Simulation summary

## Si3Ge (P-4m2) with P on 1.56% of the Ge sites (1.9×10²⁰ cm⁻³), ordered alloy, periodic array of neutral dopants, at the undoped r2SCAN lattice, no spin-orbit coupling
LAK on r²SCAN geometries results
remark: not checked against measurements
energy of the conduction valley at 0.33 of the way from Γ to Z relative to the band edge (undoped host): 0.156 eV
change on doping in the energy of the conduction valley at 0.33 of the way from Γ to Z relative to the band edge: 0.010 eV

## N-doped Si₃Ge (P-4m2, 6.25% of Ge sites substituted, 7.5×10²⁰ cm⁻³), ordered alloy, periodic array of neutral dopants, at the undoped r2SCAN lattice, site symmetry m, no spin-orbit coupling
r2SCAN results
remark: not checked against measurements; another form is close in energy, and other methods may prefer it
energy of the conduction valley at 0.33 of the way from Γ to Z relative to the band edge (undoped host): 0.189 eV
change on doping in the energy of the conduction valley at 0.33 of the way from Γ to Z relative to the band edge: -0.046 eV

## Al-doped Si₃Ge (P-4m2, 6.25% of Ge sites substituted, 7.5×10²⁰ cm⁻³), long-range-ordered alloy, regularly spaced neutral dopants, constrained to the pristine r2SCAN cell, no SO coupling
HSE06 on r²SCAN geometries results
remark: not checked against measurements
energy of the conduction valley at 0.33 of the way from Γ to Z relative to the band edge (undoped host): 0.179 eV
change on doping in the energy of the conduction valley at 0.33 of the way from Γ to Z relative to the band edge: -0.024 eV

## B-doped Si₃Ge (P-4m2, 6.25% of Ge sites substituted, 7.5×10²⁰ cm⁻³), long-range-ordered alloy, regularly spaced neutral dopants, constrained to the pristine r2SCAN cell, no SO coupling
HSE06 on r²SCAN geometries results
remark: not checked against measurements
energy of the conduction valley at 0.33 of the way from Γ to Z relative to the band edge (undoped host): 0.179 eV
change on doping in the energy of the conduction valley at 0.33 of the way from Γ to Z relative to the band edge: -0.024 eV

## Sb-doped Si₃Ge (P-4m2, 1.5×10²¹ cm⁻³, 12.5% of Ge sites substituted), long-range-ordered alloy, regularly spaced neutral dopants, constrained to the pristine r2SCAN cell, no SO coupling
TASK on r²SCAN geometries results
remark: not checked against measurements
energy of the conduction valley at 0.33 of the way from Γ to Z relative to the band edge (undoped host): 0.254 eV
change on doping in the energy of the conduction valley at 0.33 of the way from Γ to Z relative to the band edge: 0.133 eV

## In-doped Si₃Ge (P-4m2, 1.5×10²¹ cm⁻³, 4.17% of Si sites substituted), ordered alloy, periodic array of neutral dopants, site beside 2 Si and 2 Ge, at the undoped r2SCAN lattice, site symmetry mm2, no spin-orbit coupling
r2SCAN results
remark: not checked against measurements; another form is close in energy, and other methods may prefer it
energy of the conduction valley at 0.33 of the way from Γ to Z relative to the band edge (undoped host): 0.189 eV
change on doping in the energy of the conduction valley at 0.33 of the way from Γ to Z relative to the band edge: 0.020 eV

## C-doped Si₃Ge (P-4m2, 0.694% of Si sites substituted, 2.5×10²⁰ cm⁻³), ordered alloy, periodic array of neutral dopants, site beside 4 Si, at the undoped r2SCAN lattice, site symmetry -42m, no spin-orbit coupling
LAK on r²SCAN geometries results
remark: not checked against measurements; another form is close in energy, and other methods may prefer it
energy of the conduction valley at 0.33 of the way from Γ to Z relative to the band edge (undoped host): 0.156 eV
change on doping in the energy of the conduction valley at 0.33 of the way from Γ to Z relative to the band edge: 0.004 eV

## N-doped Si₃Ge (P-4m2, 2.08% of Si sites substituted, 7.5×10²⁰ cm⁻³), ordered alloy, periodic array of neutral dopants, site beside 4 Si, at the undoped r2SCAN lattice, site symmetry m, no spin-orbit coupling
TASK on r²SCAN geometries results
remark: not checked against measurements
energy of the conduction valley at 0.33 of the way from Γ to Z relative to the band edge (undoped host): 0.254 eV